DFT results

Within r²SCAN+rVV10, BMe3 adsorbed on bare α-Al2O3(0001) (coverage 0.73 per nm², intact) is found to have an adsorbate net charge from Bader analysis of -0.05 e and a change in vacuum level on adsorption of -0.19 eV.

Within rev-vdW-DF2, Co(acac)2 adsorbed on Co/Si-terminated CoSi(100) (acac: acetylacetonate) (remark: this method missed its lab check on binding energies) is found to have a ΔG of adsorption at 200 °C and a pressure of 10 Pa, harmonic adsorbate model of -1.36 eV, a ΔG of adsorption at 300 °C and a pressure of 10 Pa, harmonic adsorbate model of -1.04 eV and a ΔG of adsorption at 400 °C and a pressure of 10 Pa, harmonic adsorbate model of -0.73 eV.

CO2 adsorbed on Ir(111) with an O precoverage of 5.8 nm⁻² (1.03 nm² cell) was studied in rev-vdW-DF2, where its q_ads (Bader) equals -0.01 e, its work function shift upon adsorption equals -0.18 eV and its highest adsorbate normal-mode frequency (harmonic approximation) equals 2324 cm-1.

Within HSE06 on r²SCAN geometries, an H atom (neighbours Zn at 1.73 Å (which has 4 O), Zn at 2.13 Å (5 O); nearest O at 2.12 and 2.66 Å) with the most spin in its sphere at interstitial H (charge 0; as H on metal; nearest metals Zn at 1.7 Å, Zn at 2.1 Å, Zn at 2.8 Å, Zn at 3.0 Å and Zn at 3.1 Å) in amorphous In-Zn-O with In:Zn = 1:3 (remark: a learned potential made the glass; the structure isn't a minimum in HSE06; this form is never the stable one in HSE06) is found to have a ¹H a_iso of 972 MHz, a ¹H hyperfine interaction along the principal axis of weakest coupling of 970 MHz, a ¹H HFCC (intermediate-magnitude principal component) of 972 MHz and a largest-magnitude eigenvalue of the ¹H hyperfine matrix of 974 MHz.